Calculated properties

According to HSE06, GaN (wurtzite), Zn content 4.17% and Si content 4.17% of cation sites (fully relaxed, single Ga44Zn2Si2N48 SQS) (remark: this method missed its lab check) has a theoretical band-gap energy (counting any defect levels) of 3.13 eV.

According to PBE0-D3(BJ)/SMD//B3LYP-D4, the aqueous oxidation of the Si-H bond of Si(SiH3)(NH2)(OH)-H (a cluster model of silicon with nitrogen) by H2O2 (3 further explicit waters, etchant at 1 mol/L, multistep oxidation) (remark: this method missed its lab check) has a free energy of the pre-reaction complex with respect to the isolated reactants at 25 °C of 23.2 kJ/mol, a Gibbs free energy difference ΔG at 25 °C of transition state 1 (Si-O formation accompanied by H transfer) with respect to the sum of the isolated reactants of 50.5 kJ/mol, a ΔG(INT1, adduct) at 25 °C relative to separated reactants of 52.2 kJ/mol, a Gibbs free energy of TS2 (3 H transfers) relative to the separated reactants at 25 °C of 49.0 kJ/mol, a G(INT2, adduct) − G(separated reactants) at 25 °C of -14.3 kJ/mol and a Gibbs energy of the third transition state relative to the separated reactants (H-O forms, Si-H breaks, O-O breaks and 2 H transfers, 25 °C) of 54.1 kJ/mol.

According to RPBE, an isolated Mo adatom on Ru(0001) with 25% Pb in the top layer (remark: not checked against measurements; the adatom is metastable, as it's lower once it enters or rearranges the surface; the added element's arrangement is assumed) has a surface migration energy by the hopping mechanism, easiest direction of 1.764 eV and an energy barrier for the exchange mechanism with a surface atom of 1.509 eV.

At the r2SCAN-D4//ωB97X-D3(BJ) level, the gas-phase dissociative electron attachment e⁻ + ZrF4(OMe2) → ZrF3(OMe2)⁻ + F (remark: not checked against measurements) shows a reaction threshold energy from thermochemistry at 0 K of 6.42 eV.

At the LAK on r2SCAN geometries level, an In atom (bonded to 5 O; 3.62 Å from the defect) at interstitial H (charge +1; as a hydroxyl; nearest metals Zn at 2.5 Å, In at 2.6 Å, Ga at 2.6 Å, In at 3.3 Å and Ga at 3.4 Å) in amorphous multicomponent oxide with In, Ga and Zn cations in a mole ratio of 4:2:3 (remark: such values missed their lab check, which had only other elements; a learned potential made the glass; includes a lasting rearrangement of the glass) shows a quadrupole coupling constant C_Q of ¹¹⁵In of 177 MHz.

At the DD-r2SCAN level, a N-vacancy complex in α-Ge (μ_tot(q = 0) = 1 μB, μ_tot(q = -1) = 0 μB) (remark: the spin is unsure; a lower electronic state was found; depends on the cell's size; from an extrapolated curve; such barriers missed their lab check, and real ones can be far lower) shows a classical hole trapping barrier from configuration-coordinate potential energy curves, defect charge -1 before capture of 0.05 eV.

At the B3LYP-D4/C-PCM level, the aqueous cleavage of the Si-N bond of Si(NH2)(OH)2-NH2 (a cluster model of silicon nitride) by water (3 further explicit waters, in pure water, associative path) (remark: this method missed its lab check; ωB97M-V's Si-N barriers are far below those from measured etch rates) shows a free energy rise between the two structures that determine the ωB97M-V barrier (25 °C) of 59.7 kJ/mol.

At the ωB97X-D3(BJ) level, gaseous Mo(NtBu)2H (name: bis(tert-butylimido)hydridomolybdenum) shows a Hirshfeld charge q(Mo) of 0.57 e, a Hirshfeld charge on each tert-butylimido ligand of -0.21 e, a Hirshfeld charge on the terminal H atom bonded to the central Mo of -0.16 e, a Hirshfeld spin population on the Mo atom of 0.96, a Hirshfeld spin population on each tert-butylimido ligand of 0.02 and an unpaired spin population on the terminal H of the central Mo from Hirshfeld analysis of 0.01.

At the r2SCAN+rVV10 + harmonic transition-state theory on rescaled r2SCAN geometries and vibrations level, interstitial H diffusion in VN (space group P-6m2, #187) (∥ [001] (fastest axis), w/o tunneling) (remark: not checked against measurements) shows a base-10 logarithm of the diffusivity D (m²/s) at 100 °C of -17.2, a base-10 logarithm of the diffusivity D (m²/s) at 400 °C of -11.9, a base-10 logarithm of the diffusivity D (m²/s) at 800 °C of -9.4, an apparent activation energy of the diffusion coefficient at 400 °C of 0.89 eV and a log10 of the diffusion pre-exponential factor D0 (m²/s) at 400 °C of -5.2.

According to r2SCAN+rVV10, 2-atom iridium cluster on the (110) surface of molybdenum (most stable isomer not lying flat on the surface) has a minimum Ir–Ir distance within the cluster of 2.30 Å, a d_min to surface Mo of 2.44 Å, a net atomic charge summed over the cluster, Bader method of -0.95 e, a μ_spin(cluster), Hirshfeld of 1.5 μB and an adhesion energy from a single-point free-cluster reference at the supported geometry (positive if bound) of 6.66 eV.

According to B2GP-PLYP-D3(BJ)//ωB97X-D3(BJ), the gas-phase ion-pair formation e⁻ + TaOF3 → TaOF2⁺ + F⁻ + e⁻ (remark: not checked against measurements) has a reaction threshold energy from thermochemistry at 0 K of 12.12 eV.

According to optB86b-vdW on r2SCAN geometries, a Co dopant on a Mo site in MoP (space group P-6m2, #187) (chemical potentials bounded by the elemental phases or spontaneous vacancy formation, competing compounds not considered) (remark: not checked against measurements) has a Co impurity formation energy in the Mo-rich limit, referenced to bulk Co of 1.50 eV and a Co impurity formation energy in the P-rich limit, referenced to bulk Co of 0.12 eV.

According to r2SCAN+rVV10, EtSH adsorbed on bare Si(100), with buckled dimers (p(2×2)) (coverage 0.85 per nm², reacted: split into C2H5S (on Si) and H (on Si), 1 S-H bond opened) (remark: this method missed its lab check; other products may be lower) has an adsorption energy with surface reaction, referenced to the gas-phase molecule (exothermic negative) of -2.79 eV.

According to r2SCAN+rVV10//rev-vdW-DF2, the overall reaction MoI4 (g) + 6SiH3Cl (g) → MoSi2 (s) + SiI4 (g) + 3SiCl2 (g) + 9H2 (g) (remark: this method missed its lab check, putting depositions too far uphill) has an electronic energy change of the reaction, ΔE of 1.75 eV, a Gibbs free energy change at 200 °C for gaseous reactants and products each at 1 bar of -1.72 eV, a Gibbs free energy change at 300 °C for gaseous reactants and products each at 1 bar of -2.35 eV and a Gibbs free energy change at 400 °C for gaseous reactants and products each at 1 bar of -2.99 eV.

At the HSE06 on r2SCAN geometries level, an In atom (neighbours O at 1.98, 2.26, 2.35, 2.39 and 2.51 Å; H at 1.79 Å; nearest metal Ga at 3.10 Å; 1.79 Å from the defect) at an O vacancy holding two H (charge +2; as one H on metal and a hydroxyl; the missing O was bonded to 3 In and 1 Zn; nearest metals In at 2.0 Å, In at 2.3 Å, In at 2.4 Å, Zn at 2.4 Å and Zn at 3.0 Å) in amorphous InGaZnO4 (remark: such values missed their lab check, which had only other elements; a learned potential made the glass) shows a quadrupole coupling constant C_Q of ¹¹⁵In of -554 MHz and an electric-field-gradient (EFG) asymmetry η of 0.28.

According to ωB97X-D3(BJ), gaseous MoF2(OH) (name: difluoro(hydroxo)molybdenum) has a Hirshfeld charge q(Mo) of 0.77 e, a q_Hirshfeld per F atom of -0.29 e, a Hirshfeld partial charge of the OH fragment of -0.19 e, a Hirshfeld spin population on the Mo atom of 2.73, a Hirshfeld spin on each F of 0.09 and a Hirshfeld Nα − Nβ for the hydroxo ligand of 0.09.